DFT results

crystal & system & method & remark & result \\
\hline
hydroxylated α-cristobalite SiO2(101) (single silanols, 4.9 OH/nm²) & band of the O-H stretch of hydrogen-bonded OH bonded to Si (one mode per cell) at the reacting site after the step O-SiMe3* + MgCp2 → O-Mg(C5H5)* + Si(C5H5)Me3 (earlier: SiMe3(NMe2) binds at O-H and loses NMe2 as HNMe2), simulation cell of 1.6 nm² & PBEsol & not checked against measurements; the product may have lower forms & infrared intensity (per cell, field normal to the surface) 4.2 km/mol \\
interstitial In near the a-Al2O3/a-InGa3Zn2O8 interface & 5.7 Å into the amorphous InGa3Zn2O8 from interface 2, bonded to 6 O at charge +3, bonded to 1 In + 3 O at charge +1, Fermi level at the VBM of amorphous InGa3Zn2O8, against tetragonal In & HISS & one site in one model; a hybrid's energy for a metal is a doubtful reference; not checked against measurements & formation energy (charge +2) -5.33 eV; formation energy (charge +1) -2.43 eV \\